| formula | space group | case | theory | remark | result |
|---|---|---|---|---|---|
| monoclinic ZrO2 | P21/c | Mn on Zr's site | HSE06 hybrid DFT | - | distance from the Mn atom to its nearest neighbour, O (charge -1) 1.87 Å; displacement of the Mn atom from the lattice site (charge -1) 0.28 Å; distance from the Mn atom to its nearest neighbour, O (charge -2) 2.09 Å; displacement of the Mn atom from the lattice site (charge -2) 0.08 Å |
| rutile titanium(IV) oxide | - | Ti-site Mn (Mn_Ti) | HSE06 hybrid DFT | this charge state isn't settled | distance from the Mn atom to its nearest neighbour, O (charge +3) 1.84 Å; displacement of the Mn atom from the lattice site (charge +3) 0.07 Å; distance from the Mn atom to its nearest neighbour, O (charge +2) 1.87 Å; displacement of the Mn atom from the lattice site (charge +2) 0.01 Å; distance from the Mn atom to its nearest neighbour, O (charge 0) 1.90 Å; displacement of the Mn atom from the lattice site (charge 0) 0.00 Å |
| ZnInGaO4 (IGZO) | R3m, No. 160 | Zn-site Mn (Mn_Zn) | HSE06 hybrid DFT | - | distance from the Mn atom to its nearest neighbour, O (charge 0) 2.04 Å; displacement of the Mn atom from the lattice site (charge 0) 0.03 Å |